Simulation summary

r2SCAN+rVV10 run on 0.25 ML O(hcp)/Ru(0001)-(2×2), surface Ru atom (bonded to O and 9 Ru, and to O of the adsorbate; 1.1 Å below the adsorbate-free surface's top heavy atom; one of 2 alike) beside intact adsorbed HCHO, coverage 0.99 per nm² finished: d_Ru-O = 2.03 angstrom, shortest Ru–Ru bond = 2.55 angstrom, maximum Ru–Ru bond length = 2.87 angstrom, r(Ru_surf–O_ads) = 2.11 angstrom